First-principles data

Crystal & Symmetry & Functional & Result \\
\hline
orthorhombic Au$_2$Hg$_6$OS$_3$ & #25 & PBE+D3(BJ) & average distance d$_{avg}$ from S to the 2 nearest atoms 2.360 Å \\
Si2Te3S & C2 & DFT-PBE & average distance d$_{avg}$ from S to the 2 nearest atoms 2.182 Å; average distance d$_{avg}$ from Te to the 2 nearest atoms 2.542 Å \\
SnGeSe2S2 & C2 & DFT-PBEsol & average distance d$_{avg}$ from S to the 2 nearest atoms 2.334 Å; average distance d$_{avg}$ from Se to the 2 nearest atoms 2.455 Å \\
orthorhombic SSeSi & #46 & PBE+D3(BJ) & average distance d$_{avg}$ from S to the 2 nearest atoms 2.150 Å \\
triclinic ordered GeSe$_{1.5}$S$_{0.5}$ & #1 & DFT-PBEsol & average distance d$_{avg}$ from S to the 2 nearest atoms 2.240 Å \\
triclinic SSe$_8$ & #1 & PBE+D3(BJ) & average distance d$_{avg}$ from S to the 2 nearest atoms 2.286 Å \\
triclinic AlInO$_2$S & #1 & DFT-PBEsol & average distance d$_{avg}$ from S to the 2 nearest atoms 2.403 Å \\
CaIrS2O & Cmcm & DFT-PBE & average distance d$_{avg}$ from S to the 2 nearest atoms 2.357 Å \\